First-principles data

hydrolytic cleavage of the cadmium–tellurium bond of the CdTe model compound Cd(OH)(H2O)2-TeH by H2O in an aqueous medium, 3 further explicit waters, in pure water, hydrolysis by r2SCAN-D4/SMD//B3LYP-D4 (remark: this method missed its lab check; the metal has fewer neighbors than in many solids, so may react far more easily than its film; the metal may hold too few waters; ωB97M-V's barriers on metals are below measured ones) => activation free energy at 25 °C (largest rise from the reactants or any earlier minimum) 62.2 kJ mol⁻¹, log10 of the Eyring rate constant per bond (s⁻¹) in pure water at 25 °C 1.9
the aqueous cleavage of the B-O bond of B(OH)2-OSi(OH)3 (a cluster model of borosilicate glass) by water, 2 further explicit waters, in pure water, associative path by ωB97M-V/C-PCM//B3LYP-D4 (remark: this method missed its lab check) => activation free energy at 25 °C (largest rise from the reactants or any earlier minimum) 85.3 kJ mol⁻¹, log10 of the Eyring rate constant per bond (s⁻¹) in pure water at 25 °C -2.1
hydrolytic cleavage of the silicon–oxygen bond of the SiO2 model compound Si(OSiH3)F2-OSiH3 by H2O in an aqueous medium, 2 further explicit waters, in pure water, associative path by ωB97M-V/SMD//B3LYP-D4 (remark: this method missed its lab check) => activation free energy at 25 °C (largest rise from the reactants or any earlier minimum) 59.1 kJ mol⁻¹, log10 of the Eyring rate constant per bond (s⁻¹) in pure water at 25 °C 2.4
HF-mediated aqueous Si-O bond scission in Si(C2H5)(CH3)2-OSiH3, modelling a silylated oxide or a low-k film, 3 further explicit waters, etchant at 1 mol/L, direct path with no adduct by r2SCAN-D4/SMD//B3LYP-D4 (remark: this method missed its lab check) => activation free energy at 25 °C (largest rise from the reactants or any earlier minimum) 99.2 kJ mol⁻¹, common logarithm of the transition-state theory (TST) rate per bond per second in 1 molar etchant at 25 °C -4.6
aqueous cleavage of the Si-O bond of Si(OH)3-OSO2OH (a cluster model of SiO2 in sulfuric acid) by H3PO4 with H3O⁺, 3 further explicit waters, etchant at 1 mol/L, its parts already together, associative path by r2SCAN-D4/SMD//B3LYP-D4 (remark: this method missed its lab check) => activation free energy at 25 °C (largest rise from the reactants or any earlier minimum) 44.4 kJ mol⁻¹, log10 of the per-bond transition state theory rate in s⁻¹ at 25 °C with 1 M preformed etchant complex 5.0
In–N bond cleavage in In(OH)F(H2O)-NHIn(OH)2(H2O) (a cluster model of InN) by HF together with H3O⁺ in aqueous solution, 3 further explicit waters, etchant at 1 mol/L, its parts already together, a path on which the metal first binds the new group by PBE0-D3(BJ)/SMD//B3LYP-D4 (remark: this method missed its lab check; the metal has fewer neighbors than in many solids, so may react far more easily than its film; the metal may hold too few waters; ωB97M-V's barriers on metals are below measured ones; forms with a further bridge, which can be much lower, were left out) => activation free energy at 25 °C (largest rise from the reactants or any earlier minimum) 87.8 kJ mol⁻¹, log10 of the per-bond transition state theory rate in s⁻¹ at 25 °C with 1 M preformed etchant complex -2.6
the aqueous oxidation of the Si-Ge bond of Si(GeH3)(OH)F-GeH3 (a cluster model of SiGe) by HO2⁻, 3 further explicit waters, etchant at 1 mol/L, multistep oxidation by ωB97M-V/C-PCM//B3LYP-D4 (remark: this method missed its lab check; ωB97M-V's barriers for Ge and SiGe are far above those from measured etch rates) => activation free energy at 25 °C (largest rise from the reactants or any earlier minimum) 43.3 kJ mol⁻¹, common logarithm of the transition-state theory (TST) rate per bond per second in 1 molar etchant at 25 °C 5.2
the aqueous cleavage of the Zr-N bond of Zr(OH)3-NHZr(OH)3 (a cluster model of the oxidised surface of a nitride of Zr) by HF with H3O⁺, 3 further explicit waters, etchant at 1 mol/L, its parts already together, a path on which the metal first binds the new group by ωB97M-V/C-PCM//B3LYP-D4 (remark: this method missed its lab check; the metal has fewer neighbors than in many solids, so may react far more easily than its film; the metal may hold too few waters; ωB97M-V's barriers on metals are below measured ones; forms with a further bridge, which can be much lower, were left out) => activation free energy at 25 °C (largest rise from the reactants or any earlier minimum) 57.4 kJ mol⁻¹, log10 of the per-bond transition state theory rate in s⁻¹ at 25 °C with 1 M preformed etchant complex 2.7